[GGA-PBEsol] Y2Ni2Cu (Immm, orthorhombic): crystallographic density D_x = 6.90 g/cm³, ΔE vs. competing phases = -5 meV/atom, DOS at the Fermi level = 0.59 per eV per atom
[r²SCAN] Ru2Pt3 (R-3m, rhombohedral): crystallographic density D_x = 17.90 g/cm³, ΔE vs. competing phases = 18 meV/atom, cohesive energy = 5.94 eV per atom, DOS at the Fermi level = 1.01 per eV per atom
[r2SCAN0] Ca23MnHf4O32 (Cmmm): crystallographic density D_x = 4.30 g/cm³, ΔE vs. competing phases = 19 meV/atom
[r²SCAN] YAl (Cmcm, orthorhombic): crystallographic density D_x = 3.76 g/cm³, ΔE vs. competing phases = 9 meV/atom, cohesive energy = 4.33 eV per atom, DOS at the Fermi level = 0.64 per eV per atom; vs experiment: density = 3.921 g/cm³ (X-ray density)
[r²SCAN] Pd3Ge (I4/mcm, tetragonal): crystallographic density D_x = 10.91 g/cm³, ΔE vs. competing phases = 21 meV/atom, cohesive energy = 4.46 eV per atom, DOS at the Fermi level = 0.15 per eV per atom
[r²SCAN] LaCo2Ge2 (I4/mmm, tetragonal): crystallographic density D_x = 7.69 g/cm³, ΔE vs. competing phases = -13 meV/atom, cohesive energy = 4.75 eV per atom, DOS at the Fermi level = 0.64 per eV per atom
[vdW-DF3-opt2] Ga2SeS (P-3m1, trigonal): crystallographic density D_x = 4.47 g/cm³, ΔE vs. competing phases = 11 meV/atom
[r2SCAN+rVV10] Sc2CS (R-3m, rhombohedral): crystallographic density D_x = 3.67 g/cm³, ΔE vs. competing phases = -64 meV/atom, cohesive energy = 6.38 eV per atom
[r²SCAN] Eu4In2N (I41/amd, tetragonal): crystallographic density D_x = 7.55 g/cm³, ΔE vs. competing phases = -19 meV/atom, cohesive energy = 3.38 eV per atom, DOS at the Fermi level = 1.55 per eV per atom
[r2SCAN+rVV10] RuCd3In8Sn4As16 (I-4m2, tetragonal): crystallographic density D_x = 5.68 g/cm³, ΔE vs. competing phases = 76 meV/atom, cohesive energy = 3.17 eV per atom, DOS at the Fermi level = 0.11 per eV per atom
[optB86b-vdW] GeSi2As3 (C2/m, monoclinic): crystallographic density D_x = 4.26 g/cm³, ΔE vs. competing phases = -1 meV/atom
[r²SCAN] Y6RuO12 (R-3, rhombohedral): crystallographic density D_x = 5.38 g/cm³, ΔE vs. competing phases = 15 meV/atom, cohesive energy = 6.70 eV per atom
[r²SCAN] LiMgPdAl (F-43m): crystallographic density D_x = 4.51 g/cm³, ΔE vs. competing phases = -4 meV/atom, cohesive energy = 3.31 eV per atom, DOS at the Fermi level = 0.31 per eV per atom
[r²SCAN] Pd5BiSe (P4/mmm, tetragonal): crystallographic density D_x = 11.14 g/cm³, ΔE vs. competing phases = 47 meV/atom, cohesive energy = 3.83 eV per atom, DOS at the Fermi level = 0.58 per eV per atom
[r2SCAN+rVV10] LiYS2 (R-3m, rhombohedral): crystallographic density D_x = 3.30 g/cm³, ΔE vs. competing phases = -51 meV/atom, cohesive energy = 5.17 eV per atom
[r2SCAN+rVV10] pyrochlore lutetium stannate: crystallographic density D_x = 8.54 g/cm³, ΔE vs. competing phases = -33 meV/atom, cohesive energy = 6.11 eV per atom
[r²SCAN] nickel monophosphide (NiP) (Pbca, orthorhombic): crystallographic density D_x = 5.96 g/cm³, ΔE vs. competing phases = 17 meV/atom, cohesive energy = 4.49 eV per atom, DOS at the Fermi level = 0.29 per eV per atom
[r²SCAN] YHf5N4 (C2/m, monoclinic): crystallographic density D_x = 11.87 g/cm³, ΔE vs. competing phases = 106 meV/atom, cohesive energy = 7.01 eV per atom, DOS at the Fermi level = 0.34 per eV per atom
[r2SCAN+rVV10] SrGa2O(BO3)2 (R-3c): crystallographic density D_x = 3.43 g/cm³, ΔE vs. competing phases = 82 meV/atom, cohesive energy = 5.93 eV per atom
[r²SCAN] Hf6Zn6N (Fd-3m): crystallographic density D_x = 11.64 g/cm³, ΔE vs. competing phases = -6 meV/atom, cohesive energy = 4.54 eV per atom, DOS at the Fermi level = 0.80 per eV per atom
[r²SCAN] MoAl2 (P6222, hexagonal): crystallographic density D_x = 5.46 g/cm³, ΔE vs. competing phases = 186 meV/atom, cohesive energy = 4.44 eV per atom, DOS at the Fermi level = 0.64 per eV per atom
[r²SCAN] Ba3Nb2O8 (R-3): crystallographic density D_x = 5.31 g/cm³, ΔE vs. competing phases = 24 meV/atom, cohesive energy = 6.37 eV per atom
[LDA] Hf4Zr3N8 (C2/m, monoclinic): crystallographic density D_x = 10.23 g/cm³, ΔE vs. competing phases = 18 meV/atom, DOS at the Fermi level = 0.20 per eV per atom
[r²SCAN] MgRh31 (Pm-3m): crystallographic density D_x = 12.11 g/cm³, ΔE vs. competing phases = 13 meV/atom, cohesive energy = 5.33 eV per atom, DOS at the Fermi level = 1.19 per eV per atom